{"formula": "amorphous In-Ga-O with In:Ga = 2:1", "case": "In atom (bonded to 5 O; 3.21 Å from the defect) at interstitial H (charge -1; as H on metal; nearest metals In at 1.9 Å, In at 1.9 Å, Ga at 2.3 Å, In at 3.2 Å and Ga at 3.3 Å)", "xc": "HSE06 on r2SCAN geometries", "remark": "such values missed their lab check, which had only other elements; a learned potential made the glass; usually not the lowest form at this charge", "¹¹⁵In NQCC (C_Q) [MHz]": 207}
{"formula": "amorphous In-Zn-O with In:Zn = 5:1", "case": "In atom (bonded to 6 O at 2.04 to 2.42 Å), sample 6, generated by quenching, no defect introduced", "xc": "LAK on r2SCAN geometries", "remark": "such values missed their lab check, which had only other elements; a learned potential made the glass", "¹¹⁵In NQCC (C_Q) [MHz]": -291}
{"formula": "amorphous In-Ga-O with In:Ga = 1:5", "case": "In atom (bonded to 5 O; 3.52 Å from the defect) at an O vacancy with one H 4.1 Å away (charge +1; as H on metal; the missing O was bonded to 3 Ga; the metals nearest to the vacant site are Ga at 2.2 Å, Ga at 2.6 Å, Ga at 2.9 Å, Ga at 3.1 Å and Ga at 3.1 Å)", "xc": "LAK on r2SCAN geometries", "remark": "such values missed their lab check, which had only other elements; a learned potential made the glass", "¹¹⁵In NQCC (C_Q) [MHz]": 87}
{"formula": "non-crystalline In–Ga–Zn oxide with [In]:[Ga]:[Zn] = 10:1:1", "case": "In atom (neighbours O at 2.05, 2.09, 2.14, 2.18, 2.23 and 2.26 Å; nearest metal In at 3.06 Å; 2.78 Å from the defect) at interstitial H (charge +1; as a hydroxyl; nearest metals Zn at 2.5 Å, In at 2.7 Å, In at 2.8 Å, In at 2.8 Å and In at 3.4 Å)", "xc": "LAK on r2SCAN geometries", "remark": "such values missed their lab check, which had only other elements; a learned potential made the glass", "¹¹⁵In NQCC (C_Q) [MHz]": 223, "quadrupolar asymmetry parameter ηQ": 0.44}
{"formula": "amorphous In-Ga-O with In:Ga = 3:1", "case": "In atom (bonded to 6 O at 2.10 to 2.36 Å) (the 2nd highest in coupling of 3 such), sample 8, generated by quenching, no defect introduced", "xc": "LAK on r2SCAN geometries", "remark": "such values missed their lab check, which had only other elements; a learned potential made the glass", "¹¹⁵In NQCC (C_Q) [MHz]": -178}
{"formula": "amorphous In-Zn-O with In:Zn = 2:1", "case": "In atom (bonded to 6 O at 2.10 to 2.28 Å), sample 6, generated by quenching, no defect introduced", "xc": "LAK on r2SCAN geometries", "remark": "such values missed their lab check, which had only other elements; a learned potential made the glass", "¹¹⁵In NQCC (C_Q) [MHz]": 87}
{"formula": "non-crystalline In–Ga–Zn oxide with [In]:[Ga]:[Zn] = 5:1:6", "case": "In atom (bonded to 6 O at 2.03 to 2.35 Å), sample 5, generated by quenching, no defect introduced", "xc": "LAK on r2SCAN geometries", "remark": "such values missed their lab check, which had only other elements; a learned potential made the glass", "¹¹⁵In NQCC (C_Q) [MHz]": -215}
{"formula": "amorphous-phase In2O3", "case": "In atom (bonded to 5 O; to 6 O without the defect; 2.14 Å from the defect) at an O vacancy (charge +2; the missing O was bonded to 4 In; nearest metals In at 2.1 Å, In at 2.1 Å, In at 2.6 Å, In at 3.0 Å and In at 3.5 Å)", "xc": "HSE06 on r2SCAN geometries", "remark": "such values missed their lab check, which had only other elements; a learned potential made the glass", "¹¹⁵In NQCC (C_Q) [MHz]": 224}
{"formula": "non-crystalline In–Ga–Zn oxide with [In]:[Ga]:[Zn] = 2:3:1", "case": "In atom (bonded to 5 O and 1 H; to 5 O without the defect; 1.96 Å from the defect) at interstitial H (charge -1; as H on metal; nearest metals In at 1.9 Å, In at 2.0 Å, Ga at 2.7 Å, In at 3.1 Å and Zn at 3.2 Å)", "xc": "r2SCAN meta-GGA", "remark": "such values missed their lab check, which had only other elements; a learned potential made the glass; usually not the lowest form at this charge; includes a lasting rearrangement of the glass", "¹¹⁵In NQCC (C_Q) [MHz]": 173, "quadrupolar asymmetry parameter ηQ": 0.64}
{"formula": "amorphous In-Ga-Zn oxide (In:Ga:Zn = 4:1:1)", "case": "In atom (bonded to 4 O; to 5 O without the defect; 2.47 Å from the defect) at an O vacancy (charge 0; the missing O was bonded to 4 In; nearest metals In at 2.0 Å, In at 2.1 Å, In at 2.5 Å, In at 2.7 Å and Ga at 3.4 Å)", "xc": "LAK on r2SCAN geometries", "remark": "such values missed their lab check, which had only other elements; a learned potential made the glass", "¹¹⁵In NQCC (C_Q) [MHz]": -260}
{"formula": "amorphous In-Zn oxide (In:Zn = 1:5)", "case": "In atom (with a share of the trapped electrons; neighbours O at 2.14, 2.17, 2.22 and 2.37 Å; nearest metal Zn at 2.55 Å; 3.0 Å from the defect) at an O vacancy holding one H (charge -1; as H on metal; the missing O was bonded to 4 Zn; nearest metals Zn at 1.9 Å, Zn at 1.9 Å, Zn at 2.0 Å, Zn at 2.5 Å and In at 3.0 Å)", "xc": "LAK on r2SCAN geometries", "remark": "such values missed their lab check, which had only other elements; a learned potential made the glass; it may ionize in a larger cell; metals trap two of the electrons, and in HSE06 such forms are almost never as stable as charge +1", "¹¹⁵In NQCC (C_Q) [MHz]": -312, "quadrupolar asymmetry parameter ηQ": 0.31}
{"formula": "amorphous In-Ga-Zn oxide (In:Ga:Zn = 2:1:3)", "case": "In atom (bonded to 5 O; to 6 O without the defect; 3.37 Å from the defect) at interstitial H (charge -1; as H on metal; nearest metals Zn at 1.7 Å, Zn at 1.7 Å, Zn at 2.6 Å, Zn at 2.7 Å and Zn at 3.0 Å)", "xc": "HSE06 on r2SCAN geometries", "remark": "such values missed their lab check, which had only other elements; a learned potential made the glass; usually not the lowest form at this charge; includes a lasting rearrangement of the glass", "¹¹⁵In NQCC (C_Q) [MHz]": 229}